## AlGeP [#156], (10-11) face, terminated by half a plane of P, with Al beneath and, on the other side, terminated by half a plane of P, with Ge beneath
r2SCAN meta-GGA results
mean surface energy: 1.37 J/m²
mean tensile surface stress averaged over directions: 1.1 N/m

## stannite CZGeSe, (1 0 1) face, terminated by half a plane of Zn, with Se beneath
r2SCAN meta-GGA results
mean surface energy: 0.51 J/m²
mean tensile surface stress averaged over directions: -0.3 N/m

## Zr3PdPt2In2Ga [Amm2], (010) surface, ending in ZrPdGa over In and, on the other side, ending in In over Pt
r2SCAN meta-GGA results
mean surface energy: 1.71 J/m²
mean tensile surface stress averaged over directions: 1.9 N/m

## Nb2AlC MAX phase [P63/mmc], (0001) surface, ending in Al over Nb and, on the other side, ending in Nb over C
r2SCAN meta-GGA results
mean surface energy: 2.47 J/m²
mean tensile surface stress averaged over directions: 1.3 N/m